Computed values

RuCp2 adsorbed on bare β-Mo2N(001), coverage 0.69 per nm², intact
functional: rev-vdW-DF2
remark: partly dissociated, with a bond stretched by over 18%; the surface is metastable, as it has a lower form; a bond of the surface opens
shortest bond from adsorbate Ru to surface Mo: 2.53 Å